Calculated properties

Q: What does DFT (PBEsol) give for monoclinic MoAu4 [C2/m, #12] (constrained to the CrAu4 lattice)?
A: The net magnetic moment μ is 0.00 μB per atom.

Task: estimate the GAM result for tetragonal Sc2V2SiGe [I4mm, #107].
Answer: formation enthalpy -0.52 eV atom⁻¹

Q: What does DFT (PBEsol) give for monoclinic K2AgMnBr6 [C2/m, #12] (ferromagnetic (110) planes stacked antiferromagnetically)?
A: The net magnetic moment μ is 0.00 μB per atom.

Task: estimate the PET-OMAD-S+D3(BJ) (machine-learned potential) result for trigonal Ga6Se5S [P3m1, #156].
Answer: formation enthalpy -0.55 eV atom⁻¹

Task: estimate the r2SCAN meta-GGA result for cubic PuRh3 [Pm-3m, #221] (+3.6% equibiaxial strain in (111)).
Answer: a 4.020 Å, theoretical density 14.18 g/cc, ⟨dNN⟩ 2.775 Å, d_min(Pu–first shell) 2.775 Å, largest Pu–ligand distance in the first coordination shell 2.908 Å and lattice strain Δd/d0 of the (111) planes -3.582 %
In experiments on unstrained PuRh3 (AuCu3 type, Pm-3m), a = 4.01 Å (polycrystal, 298 K, X-ray powder diffraction).

Q: What does r2SCAN meta-GGA give for Sr2RhCdN [P4/mmm]?
A: The formation enthalpy is -0.55 eV atom⁻¹.

Task: estimate the DFT (PBEsol) result for monoclinic Pt6Mn5Fe [C2/m, #12] (remark: doubtful).
Answer: formation enthalpy -0.16 eV atom⁻¹

Q: What does HSE12s give for orthorhombic BeCd3SeTe3 [Amm2, #38] (constrained to the BeZn3SeTe3 lattice)?
A: The theoretical minimum direct band gap is 2.270 eV.

Q: What does HSE06 hybrid DFT give for tetragonal RbCoF3 (rubidium cobalt fluoride) [P4/mmm, #123]?
A: The maximum local spin moment is 2.783 μB.
As measured, RbCoF3 (phase not stated) has an ordered moment of 3 μB (for Co, 4.2 K).

Task: estimate the vdW-DF2 result for tetragonal LaW2SiGeC [P4mm, #99].
Answer: formation enthalpy -0.24 eV atom⁻¹

Task: estimate the HISS+SOC result for trigonal ScAl6BP8 [P3m1, #156].
Answer: theoretical bandgap energy 1.83 eV

Q: What does SevenNet-0 (machine-learned potential) give for cubic K2NaUF6 [Fm-3m, #225] (remark: without LO-TO splitting)?
A: The ω_max(Γ) is 470 cm⁻¹.

Q: What does r²SCAN+rVV10 give for tetragonal IrPtPd4Au2 [I4/mmm, #139]?
A: The mean atomic volume is 15.2 Å^3/atom.

Task: estimate the vdW-DF-cx result for Ba6MgHg [I4/mmm].
Answer: N(E) within ~0.2 eV of EF 1.340 states/eV per atom

Q: What does optPBE-vdW give for monoclinic Y2Zr2S7 [C2/m, #12] (remark: doubtful)?
A: The effective mass of electrons is 1.49 mₑ.

Task: estimate the rev-vdW-DF2 result for SnSiSSe3 [P21/m].
Answer: mean atomic volume 23.3 Å^3/atom